La2ZnSi (lanthanum zinc silicide) (space group P2_1/m) was studied in PBEsol, where its bulk modulus K equals 53 GPa. Within optB88-vdW, Ag substituting for Mg (site 2 of 5) in Mg15Sb (space group P-6m2) (1 in 45) is found to have a N(E) within ~0.4 eV of E_F of 0.398 states/eV per atom.